DFT results

an extra Mo atom in amorphous Zr2Al2O7, mean over cells' lowest sites by PBEsol on r²SCAN geometries (remark: not checked against measurements; a learned potential made the glass) => transition level ε(6+/5+) measured from the VBM 0.49 eV, transition level ε(5+/4+) measured from the VBM 1.08 eV, transition level ε(4+/3+) measured from the VBM 1.81 eV, transition level ε(3+/2+) measured from the VBM 2.21 eV, transition level ε(2+/+) measured from the VBM 2.59 eV, transition level ε(+/0) measured from the VBM 2.81 eV
hydroxyl-terminated MgO(111) with 13.1 bridging OH groups per square nanometer, surface O atom (bonded to H and 3 Mg, and to Mo of the adsorbate; 0.1 Å above the adsorbate-free surface's top heavy atom; one of 2 alike) beside the adsorbed product of the step O-H* + MoO2Cl2 → O-MoO2Cl* + HCl, coverage 1.09 per nm² by HSE06 ΔSCF on r²SCAN+rVV10 geometries (remark: its lab check passed, but had no case like this; the product may have lower forms) => binding energy E$_{b}$ of the oxygen 1s level with respect to the vacuum level of the surface without adsorbates (calibrated to one measured line) 534.29 eV, O 1s binding energy shift relative to the substrate peak 2.20 eV